Computed values

- (110)Si/SiO2 structure, Si dangling bond (backed by two O and one Si) with added Cl (charge 0; 1.8 Å into the amorphous SiO2 from the interface; nearest its centre are Cl at 1.0 Å, Si at 1.0 Å and O at 2.1 Å) in a stack: PBEsol on HSE06 geometries (remark: atoms' shifts narrowly missed their lab check; one small model of the interface) initial-state O 1s XPS shift produced by the defect at a single atomic site 3.4 Å from its center -0.12 eV, initial-state Si 2p XPS shift produced by the defect at a single atomic site 3.5 Å from its center 0.01 eV, defect-induced initial-state O 1s binding-energy shift for one atom 3.7 Å from the defect center (lower-valued of 2 site types at that distance) -0.13 eV, initial-state O 1s core-level shift (CLS) in binding energy due to the defect for a single atom at 3.7 Å from its centre (higher in value of 2 inequivalent sites there) 0.09 eV, initial-state Si 2p XPS shift produced by the defect at a single atomic site 3.7 Å from its center 0.06 eV, defect-induced initial-state Si 2p binding-energy shift for one atom 3.9 Å from the defect center (lower-valued of 2 site types at that distance) -0.02 eV